elementary step Hf(NH₃)I₂* → Hf(NH₂)I₂* + H* at the Hf/N-terminated (100) surface of HfN
functional: rev-vdW-DF2
remark: this method missed its lab check; the barrier may be too low, as DFT didn't follow the whole path
activation barrier from the adsorbed reactant: 0.62 eV

cubic scandia [#206], Sc vacancy, on the Sc site with 6 O neighbours at a mean 2.12 Å, net spin 1 μB at charge 0 and 0 μB at charge -1
functional: HISS + one-dimensional multiphonon theory with HSE06 coupling
remark: one charge is never the lowest (negative U); from an extrapolated curve; near or past the s-wave limit, so it only shows fast capture; such values missed their lab check badly, and real capture can be far faster
direct multiphonon capture cross-section at 300 K (hole capture at charge -1): 5.1e-15 cm²

the aqueous cleavage of the Ge-O bond of Ge(OH)F2-OSiH3 (a cluster model of SiGe's oxide) by HF with H3O⁺, 3 further explicit waters, etchant at 1 mol/L, its parts already together, associative path
functional: LC-ωPBE-D3(BJ)/SMD//B3LYP-D4
remark: this method missed its lab check; the change with temperature is unreliable
log10 of the Eyring rate per bond in s⁻¹ (80 °C, 1 mol/L of preassociated etchant): 5.9

B at the interface of a Σ13 (320)[001] symmetric tilt bicrystal of fcc Cu, interstitial, 4.34 solute atoms per nm²
functional: PBEsol + Landauer transport
remark: the same calculation in r2SCAN missed its lab check on pure metals' clean boundaries; may not be converged
specific resistance added to the clean boundary's: 0.203 fΩ m²
specific resistance: 0.319 fΩ m²
mean electron reflection probability: 27.1 %
Landauer conductance per area: 0.8501 ×10¹⁵ S/m²

zinc-blende ZnS(110) with 1 ML of H₂S (one per surface Zn), one-third dissociated into SH and H, band of the S-H stretch of SH bonded to Zn (mixed with the free S-H stretch of hydrogen-bonded SH2 bonded to Zn; one mode per cell), 1.2 nm² cell
functional: r2SCAN+rVV10
remark: not checked against measurements
infrared intensity (per cell, field normal to the surface): 0.1 km/mol

zinc-blende gallium phosphide, Cd–Cd complex (Cd_Ga–Cd_Ga), in its lowest form at each charge
functional: HSE06
remark: the pair may not be bound; not checked against measurements
transition level above the valence band top at a hydrostatic volume change of -1.5% (-1/-2): 0.610 eV
transition level above the valence band top at a hydrostatic volume change of +1.5% (-1/-2): 0.596 eV
transition level above the valence band top at -2% biaxial strain in the (001) plane in the most favourable orientation (-1/-2): 0.615 eV
transition level above the valence band top at +2% biaxial strain in the (001) plane in the most favourable orientation (-1/-2): 0.501 eV
transition level above the valence band top at -1% strain under uniaxial stress along [110] in the most favourable orientation (-1/-2): 0.607 eV
transition level above the valence band top at +1% strain under uniaxial stress along [110] in the most favourable orientation (-1/-2): 0.584 eV

additional Ar atom in a-MoN, mean over cells
functional: r2SCAN
remark: not checked against measurements; a saddle's energy may be too low, if the glass itself settled; leaves out a cell with no converged saddle; a learned potential made the glass
zero-point correction to the activation energy of permeation (from Ar gas): 0.04 eV

second intermediate in the aqueous cleavage of the Si-N bond of Si(NH2)(OH)2-NH2 (a cluster model of silicon nitride) by two HF, 3 further explicit waters, etchant at 1 mol/L, its parts already together, associative path; at this point: adduct
functional: ωB97M-V/SMD//B3LYP-D4
Si-N Wiberg bond order (bond to the leaving group): 0.45
intrinsic atomic orbital charge on the central Si: 1.90 e
intrinsic atomic orbital charge on the leaving N: -0.76 e
Si-F Wiberg bond order (new bond): 0.57

polar o-phase (Pca21) Hf₀.₅Zr₀.₅O₂ (111) layer between two grounded Rh (111) contacts, 6 cation planes thick, ordered alloy, fcc Rh strained to fit the film, abrupt single-domain model, polarization counted from cubic fluorite, with 1/2 O removed and 1/2 F added for each outermost cation at its top interface, at the bottom electrode
functional: PBEsol with a finer k-mesh on r2SCAN+rVV10 geometries
remark: the same calculation in r2SCAN+rVV10 missed its lab check; includes any change in the interface's bonding
change in the electron barrier on polarization switching (pointing away from the electrode minus toward it): -0.12 eV

(0001) plane of low quartz (α-SiO₂) with a silanol number of 9.7 OH/nm² (all geminal), ordered monolayer of the silanetriol C11H27NO3Si (O-H* + R-Si(OH)3 → O-Si(OH)2R* + H2O, R = 11-aminoundecyl)
functional: BEEF-vdW on rev-vdW-DF2 geometries
remark: not checked against measurements; the silanes aren't cross-linked; a small difference, which magnifies errors; at one density or more, includes a rearrangement of the surface
reaction energy per added molecule (on going from 3.25 to 4.87 per nm², negative if favourable): -0.1 eV

tetragonal TiTaN₂ [#141], interstitial Ga (Gaᵢ) diffusion, an ordered alloy
functional: r2SCAN
Bader charge of Ga (in the lowest state): -0.57 e
magnetic moment of Ga (in the lowest state): 0 μB
relaxation volume (in the lowest state): 24.9 Å³
shortest Ga-N distance (in the lowest state): 1.81 Å

Ga-Zn-O in the amorphous phase (Ga:Zn at. ratio 1:2), Zn atom (bonded to 4 O at 1.88 to 1.97 Å), defect-free, quenched sample 6
functional: r2SCAN
remark: such values missed their lab check; a learned potential made the glass
quadrupole coupling C_Q of ⁶⁷Zn: 15.9 MHz
field-gradient asymmetry η: 0.57

bare β-Ga2O3(010), surface O atom (bonded to 2 Ga, and to Zn of the adsorbate; 0.4 Å above the adsorbate-free surface's top heavy atom) beside reacted ZnEt2 (split into C2H5Zn (on Ga and O) and C2H5 (on Ga)), coverage 0.73 per nm²
functional: r2SCAN+rVV10
remark: the surface is metastable, as it has a lower form; other products may be lower
shortest bond length O-Ga: 1.86 Å
longest bond length O-Ga: 1.88 Å
bond length O-Zn (to the adsorbate): 1.95 Å

gas-phase protolysis TiCp(OH)Cl2 + H2O → TiCp(OH)2Cl + HCl
functional: ωB97X-D3(BJ)
Ti-Cl distance (reacting bond in the first reactant): 2.23 Å
Ti-Cl Mayer bond order (reacting bond in the first reactant): 1.09
Hirshfeld charge on the Ti in the first reactant: 0.41 e
H-O distance (reacting bond in the second reactant): 0.96 Å
H-O Mayer bond order (reacting bond in the second reactant): 1.00

C_Si near the nitrided SiO₂/4H-SiC(112̄0) interface, 2.3 Å into the 4H-SiC from interface 1, at a site bonded to 3 C + 1 N
functional: HSE06
remark: one site in one model; this method missed its lab check
effective correlation energy U (charge 0): 3.74 eV
effective correlation energy U (charge -1): -0.08 eV

adsorbed Ag monomer at a type-B step (triangular microfacet) on Ir(111)
functional: PBEsol
energy at the step's foot relative to the terrace: -0.571 eV

aqueous-phase Si-N cleavage by HF + HCl in Si(NH₂)F₂-NHSiH₃ (SiN cluster model), 3 further explicit waters, etchant at 1 mol/L, its parts already together, associative path
functional: DLPNO-CCSD(T)/CBS//B3LYP-D4 plus ωB97M-V/SMD solvation
remark: this method missed its lab check; in ωB97M-V/SMD it lies below a neighboring minimum, so is no barrier from that side
Gibbs energy of the third transition state relative to the separated reactants (Si-O forms, 25 °C): -60.0 kJ/mol

diamond cubic Si [Fd-3m], Pt on Si's site next to Se on Si's site, charge +1, spin 1/2, about C1 symmetry
functional: PBEsol on HSE06 geometries
remark: sensitive to the k-mesh
net spin on all the Pt atoms: 0.12 electrons
net spin on all the Se atoms: 0.02 electrons
net spin on all the Si atoms: 0.86 electrons

the aqueous conversion of [Ga(C6H6NO6)(H2O)2] (octahedral, singlet, ligand bound by 1 amine N and 3 carboxyl O) to [Ga(C6H6NO6)(H2O)] (trigonal bipyramidal, singlet, ligand bound by 1 amine N and 3 carboxyl O), balanced by liquid water; ligand, in any protonation state: nitrilotriacetate
functional: LC-ωPBE-D3(BJ)/SMD//B3LYP-D4 with no outer waters
remark: not checked against measurements
standard Gibbs energy change at 25 °C: 6.6 kJ/mol

cubic boron arsenide [#216], Na substituting for B, charge -2, Na relaxed off the site, like an interstitial beside a vacancy, no free-carrier scattering
functional: r2SCAN + T-matrix and Boltzmann transport
remark: this method missed its lab check on dopants that give free carriers
threshold defect concentration (lowering the lattice thermal conductivity at 300 K by 10%): 2.7e+17 cm⁻³
threshold defect concentration (lowering the lattice thermal conductivity at 300 K by 50%): 2.7e+18 cm⁻³

cubic titanium nitride (TiN) [#225], B step (close-packed, with a triangular microfacet) on the Ti-ended (111) surface, unreconstructed, one layer high, from the vicinal (221) surface with terraces 8.6 Å wide, second lowest-energy edge termination in PBEsol at midway chemical potentials, whose least coordinated atom is Ti with 2 neighbours, with 0.33 fewer N atoms per period than the crystal and its terraces would have
functional: PBEsol
remark: the same calculation in r2SCAN+rVV10 missed its lab check; the unreconstructed terrace may be unstable against steps
step formation energy per period (chemical potentials midway between the pure elements' limits): 830 meV
step formation energy per length (chemical potentials midway between the pure elements' limits): 278.8 meV/Å
step formation energy per period (Ti-rich, at pure Ti's chemical potential): 182 meV
step formation energy per period (N-rich, at pure N's chemical potential): 1478 meV

F_O in amorphous In-Ga-Zn-O (In:Ga:Zn = 1:3:2), at an O site originally bonded to Ga at 1.82 Å, Ga at 1.88 Å, Zn at 1.94 Å
functional: r2SCAN
remark: a learned potential made the glass; not checked against measurements; one site in one model
Fermi level, counted upwards from the conduction band minimum, at which the ion takes two electrons and parts into a neutral O vacancy and a distant ion (charge +1): 0.37 eV

diamond-cubic Ge [Fd-3m], Tc on Ge's site, in its lowest form at each charge
functional: DD-r2SCAN
relaxation volume (charge 0): 0.0 Å³
slope of the formation energy with tensile biaxial strain in the (001) plane (charge 0, minimum over orientations): -5 meV/%
slope of the formation energy with tensile biaxial strain in the (001) plane (charge 0, maximum over orientations): 11 meV/%
slope of the formation energy with tensile strain under uniaxial stress along [110] (charge 0, minimum over orientations): -3 meV/%
slope of the formation energy with tensile strain under uniaxial stress along [110] (charge 0, maximum over orientations): 5 meV/%

hexagonal La₂O₃(0001) hydroxylated to 10.0 OH/nm², reaction O-H* + O-Zr(NMe2)3* → (O)2Zr(NMe2)2* + HNMe2 (later ligand exchange; following O-H* + Zr(NMe2)4 → O-Zr(NMe2)3* + HNMe2; the grafted Zr is bonded to one O and two OH of the surface), 1.20 nm² cell
functional: rev-vdW-DF2//r2SCAN+rVV10
remark: not checked against measurements
reaction energy (to the separated products): 0.06 eV
reaction energy (to the adsorbed products, before desorption): -0.53 eV
desorption energy of the gaseous product: 0.59 eV